Calculations on the gas-phase reaction MoF4(OH) → MoF3(OH) + F with a collision-limit estimate on PBE0-D3(BJ) (remark: not checked against measurements) yield a log10 of an upper bound on the high-pressure rate constant in s⁻¹ at 200 °C of -27.6, a log10 of an upper bound on the high-pressure rate constant in s⁻¹ at 300 °C of -19.7 and a log10 of an upper bound on the high-pressure rate constant in s⁻¹ at 400 °C of -14.1.
With a collision-limit estimate on CCSD(T)//PBE0-D3(BJ), we obtain for the gas-phase reaction Rh(iPr-amd)(chd) → Rh(chd) + iPr-amd (chd: 1,3-cyclohexadiene, iPr-amd: N,N'-diisopropylacetamidinato) (remark: not checked against measurements; a structure keeps a stray imaginary mode) a log10 of an upper bound on the high-pressure rate constant in s⁻¹ at 200 °C of -27.6, a log10 of an upper bound on the high-pressure rate constant in s⁻¹ at 300 °C of -19.0 and a log10 of an upper bound on the high-pressure rate constant in s⁻¹ at 400 °C of -13.0.
Calculations on the gas-phase reaction Ir(CO)4 → Ir(CO)3 + CO with a collision-limit estimate on PBE0-D3(BJ) (remark: not checked against measurements) yield a log10 of an upper bound on the high-pressure rate constant in s⁻¹ at 200 °C of 2.3, a log10 of an upper bound on the high-pressure rate constant in s⁻¹ at 300 °C of 5.1 and a log10 of an upper bound on the high-pressure rate constant in s⁻¹ at 400 °C of 7.1.
With a collision-limit estimate on PBE0-D3(BJ), we obtain for the gas-phase reaction Ga(Me-amd)3 → Ga(Me-amd)2 + Me-amd (Me-amd: N,N'-dimethylacetamidinato) (remark: not checked against measurements) a log10 of an upper bound on the high-pressure rate constant in s⁻¹ at 200 °C of -17.5, a log10 of an upper bound on the high-pressure rate constant in s⁻¹ at 300 °C of -10.8 and a log10 of an upper bound on the high-pressure rate constant in s⁻¹ at 400 °C of -6.1.
With a collision-limit estimate on r2SCAN-D4//PBE0-D3(BJ), we obtain for the gas-phase reaction SbI2 → SbI + I (remark: not checked against measurements) a log10 of an upper bound on the high-pressure rate constant in s⁻¹ at 200 °C of -7.1, a log10 of an upper bound on the high-pressure rate constant in s⁻¹ at 300 °C of -3.2 and a log10 of an upper bound on the high-pressure rate constant in s⁻¹ at 400 °C of -0.4.
With a collision-limit estimate on ωB97M-V//PBE0-D3(BJ), we obtain for the gas-phase reaction AlCl3(py) → AlCl3 + pyridine (py: pyridine) (remark: not checked against measurements) a log10 of an upper bound on the high-pressure rate constant in s⁻¹ at 200 °C of -0.7, a log10 of an upper bound on the high-pressure rate constant in s⁻¹ at 300 °C of 2.6 and a log10 of an upper bound on the high-pressure rate constant in s⁻¹ at 400 °C of 4.9.
Calculations on the gas-phase reaction MoCl3(OH)2 → MoCl3(OH) + OH with a collision-limit estimate on CCSD(T)//PBE0-D3(BJ) (remark: not checked against measurements) yield a log10 of an upper bound on the high-pressure rate constant in s⁻¹ at 200 °C of -12.1, a log10 of an upper bound on the high-pressure rate constant in s⁻¹ at 300 °C of -6.8 and a log10 of an upper bound on the high-pressure rate constant in s⁻¹ at 400 °C of -3.1.
With a collision-limit estimate on PBE0-D3(BJ), we obtain for the gas-phase reaction BiH2(NiPr2) → BiH2 + NiPr2 (remark: not checked against measurements) a log10 of an upper bound on the high-pressure rate constant in s⁻¹ at 200 °C of 2.7, a log10 of an upper bound on the high-pressure rate constant in s⁻¹ at 300 °C of 5.5 and a log10 of an upper bound on the high-pressure rate constant in s⁻¹ at 400 °C of 7.4.
With a collision-limit estimate on ωB97M(2)//PBE0-D3(BJ), we obtain for the gas-phase reaction SiH3Cl → SiH2Cl + H (remark: not checked against measurements) a log10 of an upper bound on the high-pressure rate constant in s⁻¹ at 200 °C of -25.4, a log10 of an upper bound on the high-pressure rate constant in s⁻¹ at 300 °C of -18.0 and a log10 of an upper bound on the high-pressure rate constant in s⁻¹ at 400 °C of -12.7.
Calculations on the gas-phase reaction AsMeCl2 → AsCl2 + Me with a collision-limit estimate on ωB97M-V//PBE0-D3(BJ) (remark: not checked against measurements) yield a log10 of an upper bound on the high-pressure rate constant in s⁻¹ at 200 °C of -10.8, a log10 of an upper bound on the high-pressure rate constant in s⁻¹ at 300 °C of -5.8 and a log10 of an upper bound on the high-pressure rate constant in s⁻¹ at 400 °C of -2.2.
Calculations on the gas-phase reaction TaF5(AsH3) → TaF5 + AsH3 with a collision-limit estimate on CCSD(T)//PBE0-D3(BJ) (remark: not checked against measurements) yield a log10 of an upper bound on the high-pressure rate constant in s⁻¹ at 200 °C of 12.6.
With a collision-limit estimate on PBE0-D3(BJ), we obtain for the gas-phase reaction AlH2(OH) → AlH(OH) + H (remark: not checked against measurements) a log10 of an upper bound on the high-pressure rate constant in s⁻¹ at 200 °C of -20.1, a log10 of an upper bound on the high-pressure rate constant in s⁻¹ at 300 °C of -13.7 and a log10 of an upper bound on the high-pressure rate constant in s⁻¹ at 400 °C of -9.2.
With a collision-limit estimate on ωB97M(2)//PBE0-D3(BJ), we obtain for the gas-phase reaction ZrBr → Zr + Br (remark: not checked against measurements; spin-orbit coupling is treated only roughly; a ground state's spin is unsure) a log10 of an upper bound on the high-pressure rate constant in s⁻¹ at 200 °C of -28.6, a log10 of an upper bound on the high-pressure rate constant in s⁻¹ at 300 °C of -21.1 and a log10 of an upper bound on the high-pressure rate constant in s⁻¹ at 400 °C of -15.8.
Calculations on the gas-phase reaction Se(tBu)Cl → SeCl + tBu with a collision-limit estimate on r2SCAN-D4//PBE0-D3(BJ) (remark: not checked against measurements) yield a log10 of an upper bound on the high-pressure rate constant in s⁻¹ at 200 °C of -5.6, a log10 of an upper bound on the high-pressure rate constant in s⁻¹ at 300 °C of -1.3 and a log10 of an upper bound on the high-pressure rate constant in s⁻¹ at 400 °C of 1.7.
With a collision-limit estimate on ωB97M(2)//PBE0-D3(BJ), we obtain for the gas-phase reaction GeCl3(NiPr2) → GeCl3 + NiPr2 (remark: not checked against measurements) a log10 of an upper bound on the high-pressure rate constant in s⁻¹ at 200 °C of -13.7, a log10 of an upper bound on the high-pressure rate constant in s⁻¹ at 300 °C of -7.8 and a log10 of an upper bound on the high-pressure rate constant in s⁻¹ at 400 °C of -3.7.
Calculations on the gas-phase reaction Ru(Me-amd)2 → Ru(Me-amd) + Me-amd (Me-amd: N,N'-dimethylacetamidinato) with a collision-limit estimate on PBE0-D3(BJ) (remark: not checked against measurements; a ground state's spin is unsure) yield a log10 of an upper bound on the high-pressure rate constant in s⁻¹ at 200 °C of -26.8, a log10 of an upper bound on the high-pressure rate constant in s⁻¹ at 300 °C of -18.5 and a log10 of an upper bound on the high-pressure rate constant in s⁻¹ at 400 °C of -12.7.